LuNi₂Si₂ (I4/mmm), Lu_Ni× center, biaxially strained by -1% in the (001) plane, cell of 25 atoms
functional: PBEsol
near-Fermi-level density of states (DOS, window half-width ≈ 0.4 eV): 0.466 states/eV per atom

Cd3HgS4 (Amm2)
functional: r2SCAN
theoretical largest eigenvalue gap in the neighborhood of the Fermi level: 0.970 eV
theoretical energy gap between occupied and unoccupied states: 0.970 eV

LiCuClBr (P3m1), (112̄0) surface plane, 5.8 Å thick film
functional: r2SCAN
surface energy σ: 0.11 J/m^2

ordered Hf₀.₅Zr₀.₅Se₂ (P3̄m1), V_Se× center (next to 3 Hf), 24-atom supercell, referenced to the pure elements
functional: PBE+D3(BJ)
ΔE_f: 3.87 eV

alpha-Ti, (0001) surface plane, 20.4 Å thick film
functional: LDA
near-Fermi-level density of states (DOS, window half-width ≈ 0.2 eV): 1.299 states/eV per atom

Al5InSb6 (P31m), (10-10) surface, 6.5 Å film
functional: PBE+D4
remark: doubtful: it includes the strain energy of another functional's geometry
surface energy σ: 0.68 J/m^2

TaMoCN (P6̄m2), B_C center, 12.5% B substitution
functional: r2SCAN
near-Fermi-level density of states (DOS, window half-width ≈ 0.4 eV): 0.431 states/eV per atom

AgP₂ (P2₁/c), (001) surface plane, 7.2 Å thick film
functional: PBE
EA: 4.96 eV

Hg3Zn3TeS2Se3 (P31m)
functional: Stillinger-Weber (force field)
speed of sound (shear waves, polycrystal): 1.979 km s⁻¹
Debye temperature from elastic wave velocities: 225.1 K

rock-salt PbSe (Fm3̄m), (110) surface plane, 8.8 Å thick film
functional: rSCAN
E_vac − E_VBM: 4.95 eV

TiNb2CN2 (Imm2), (010) surface, 4.3 Å film
functional: PET-MAD-S 1.6 (machine-learned potential)
surface energy σ: 1.48 J/m^2

monoclinic KO3Cl (P21/m), (010) surface, 11.2 Å film
functional: PBEsol+D3(BJ)
surface energy σ: 0.41 J/m^2

MoReS₄ (Cm)
functional: LDA
mean atomic volume: 16.6 A^3/atom

CdI2-type MgCl₂, 2D slab, 1L
functional: rev-vdW-DF2
E_vac − E_VBM: 8.38 eV

Al₄Ga₂Se₃S₃, 2D slab
functional: PBE
remark: doubtful
EA: 3.96 eV

tetragonal WSi₂, Mo_W center, biaxial ε_∥ = -0.5% on (001), doping level 1/9
functional: PBEsol
near-Fermi-level density of states (DOS, window half-width ≈ 0.4 eV): 0.130 states/eV per atom

ordered In₀.₅Al₀.₅P₀.₅As₀.₅ (R3m)
functional: PBE
theoretical largest eigenvalue gap in the neighborhood of the Fermi level: 0.893 eV
theoretical energy gap between occupied and unoccupied states: 0.893 eV

ordered Ge₀.₂₅Si₀.₇₅O₂ (P4̄)
functional: PBE+D3(BJ)
theoretical largest eigenvalue gap in the neighborhood of the Fermi level: 5.196 eV
theoretical energy gap between occupied and unoccupied states: 5.196 eV

TiSiC₂ (P3m1), C_Si× center (site 2 of 4), 48 atoms/cell
functional: LAK
theoretical largest eigenvalue gap in the neighborhood of the Fermi level: 0.564 eV
theoretical energy gap between occupied and unoccupied states: 0.564 eV

FeCoPtNi (P4mm)
functional: LDA
remark: without LO-TO splitting
ω_max(Γ): 270 1/cm

akimotoite (MgSiO₃), (101̄1) surface plane, 8.0 Å thick film
functional: PBE0@PBE
EA: 1.68 eV

BaSrTiSnO₆ (Pmmm)
functional: r2SCAN
average nearest-neighbor distance around Sr (CN = 12): 2.835 Å

ordered Zr₀.₅Ti₀.₅Se₂, 2D slab
functional: PBE
near-Fermi-level density of states (DOS, window half-width ≈ 0.4 eV): 0.191 states/eV per atom

InGaPAs (R3m), (11-20) surface, 8.1 Å film
functional: r2SCAN
remark: doubtful: it includes the strain energy of another functional's geometry
surface energy σ: 0.57 J/m^2

ordered Mg₀.₅Cd₀.₅Te₀.₅Se₀.₅ (I2₁2₁2₁)
functional: PBE+D3
CBM effective mass: 0.12 mₑ

ordered Ga₀.₅Al₀.₅N (Cm), (010) surface plane, 4.8 Å thick film
functional: HSE06@PBE
E_vac − E_VBM: 6.33 eV

La₃In₄I (I4/mcm)
functional: r2SCAN+D4
remark: doubtful: it includes the strain energy of another functional's geometry
E_form: -0.94 eV/atom

Rb₂Sn₂O₃ (R3̄m), Ba_Rb center (site 1 of 2), 1-in-8 replacement
functional: PBE
remark: doubtful
net spin magnetisation per cell: 0.247 μB
maximum site-projected spin moment: 0.007 μB

ordered In₀.₆Al₀.₄P₀.₆As₀.₄ (Cm), Al_In× center (site 1 of 3), 30 atoms/cell
functional: PBEsol
mean radial displacement of the defect's first coordination shell (positive outward): -0.134 Å
greatest distance moved by any host atom: 0.160 Å

ordered Mg₀.₄Cd₀.₄Zn₀.₂Te (Cm), V_Cd× center (site 1 of 2), 30-atom supercell, referenced to the pure elements
functional: PBEsol+D3
remark: doubtful: it includes the strain energy of another functional's geometry
ΔE_f: 2.81 eV

β-Sn₃N₄ (P6₃/m)
functional: PBEsol
lattice parameter along the a axis: 8.831 Å
lattice parameter c: 3.436 Å
crystallographic density D_x: 5.898 g/cc
average nearest-neighbor distance: 2.030 Å
average nearest-neighbor distance around Sn (CN = 4): 2.040 Å
observed: Sn3N4 (γ, spinel, Fd-3m): density = 7.42 g/cm³

NbSe₂ (P6₃/mmc), 2D slab, number of layers: 4
functional: PBE+D3(BJ)
average nearest-neighbor distance: 2.591 Å
thickness d from the bottommost to the topmost atom: 21.75 Å
mean spacing of neighbouring layers: 6.121 Å